RPBE//rev-vdW-DF2 run on reaction IrCp(CO)* → Ir(CO)* + (Cp)* on Ir(100) (remark: an adsorbate's ring lies on the surface, and has nearly left its metal) finished: transition-state energy relative to the adsorbed reactant = 0.90 eV
rev-vdW-DF2 run on the reaction Ti(N(CH3)2)2Cl2* → Ti(N(CH3)2)2Cl* + Cl* on Al-terminated Al3Ti(110) precovered with 2.9 CH3CH(CH2)CH3 per nm², 1.4 nm² cell (remark: this method missed its lab check on clean surfaces' barriers; the layer rearranges into a higher form than its reference, and a lower one may exist; the barrier may be too high, as the path starts above the reactants' lowest state; the search may have missed a lower arrangement of the layer) finished: transition-state energy relative to the adsorbed reactant = 0.71 eV
rev-vdW-DF2 run on the reaction CH3CH(CH3)OH* → CH3CH(CH3)O* + H* on Ru(0001) precovered with 3.1 Me-amd per nm², 1.59 nm² cell, Me-amd: N,N'-dimethylacetamidinate (remark: this method missed its lab check on clean surfaces' barriers) finished: transition-state energy relative to the adsorbed reactant = 0.73 eV, transition-state energy relative to the gas-phase reactant = 0.34 eV
r²SCAN+rVV10//rev-vdW-DF2 run on loss of one H atom from adsorbed CH3NH to the surface, forming CH3N* and H*, on Al-terminated NiAl(100) (remark: the same calculation in rev-vdW-DF2 missed its lab check) finished: transition-state energy relative to the adsorbed reactant = 1.30 eV
RPBE//rev-vdW-DF2 run on reaction SiH2Cl2* → SiHCl2* + H* on Si-terminated PtSi(011) (axes b < a < c) precovered with 4.4 PF3 per nm², 1.58 nm² cell (remark: the layer has a lower arrangement that the search missed; the barrier may be too high, as the path starts above the reactants' lowest state; the layer rearranges into a higher form than its reference, and a lower one may exist; the search may have missed a lower arrangement of the layer) finished: transition-state energy relative to the adsorbed reactant = 1.96 eV, transition-state energy relative to the gas-phase reactant = 2.06 eV, TS energy shift, covered minus clean surface, gas-referenced = 1.50 eV
r²SCAN+rVV10//rev-vdW-DF2 run on reaction Mo(PhEt)2* → Mo(PhEt)* + PhEt* on Mo(110) precovered with 4.6 NH per nm², 1.75 nm² cell, PhEt: ethylbenzene (remark: the same calculation in rev-vdW-DF2 missed its lab check on clean surfaces' barriers; the path may rise further; only an estimate, as no saddle converged) finished: transition-state energy relative to the adsorbed reactant = 1.11 eV
optB88-vdW//rev-vdW-DF2 run on SiCl2* dissociation into SiCl* and Cl* on Si-terminated Mo3Si(110) with 8.9 preadsorbed C atoms per nm², 1.35 nm² cell (remark: the same calculation in rev-vdW-DF2 missed its lab check on clean surfaces' barriers; the surface itself rearranges; an adsorbed state may be short-lived; the saddle has no imaginary mode on a rigid slab; may include a further rebuilding of the surface) finished: transition-state energy relative to the adsorbed reactant = 0.39 eV
optB88-vdW//rev-vdW-DF2 run on HCHO* dissociation to CH2* and O* on Rh(111) with 1.9 preadsorbed methylcyclopentadienyl groups per nm², 1.57 nm² cell (remark: the same calculation in rev-vdW-DF2 missed its lab check on clean surfaces' barriers) finished: transition-state energy relative to the adsorbed reactant = 1.03 eV, E_a,rev (from separately adsorbed products) = 1.19 eV